Computed values

hybrid DFT (HSE06) run on periclase (magnesia), Mn_{i} diffusion, path: the lowest for long-range travel, charge +2 (remark: a rival form or path lies close; the supercell may bias an open shell's anisotropy; not checked against measurements) finished: lowest eigenvalue of the saddle-point elastic dipole tensor relative to the orientation-averaged ground state (positive for lattice expansion) = -18.2 eV, middle principal value of the elastic dipole difference between the transition state and the orientational average of the ground state, positive for expansion = 8.6 eV, largest principal value of the saddle-point elastic dipole tensor relative to the orientationally averaged ground-state dipole tensor (positive for lattice expansion) = 10.4 eV